DFT results

| Formula | Symmetry | Method | Result |
|---|---|---|---|
| TcZrC2 | Pnma | PBE0 | formation energy per atom -0.34 eV/atom |
| Sn3Y2S6 | C2/m | HSE06+D3 | computed smallest direct gap 1.96 eV; computed band gap with SOC 1.77 eV; ρ 4.48 g/cm^3; E_hull (compound itself excluded from the hull) 110 meV/atom |